{"formula": "InGaP2(110)/Rh2Sn interface", "xc": "r2SCAN with HSE06 band edges", "remark": "this method failed its lab check", "electron barrier [eV]": 0.89, "hole barrier [eV]": 0.85}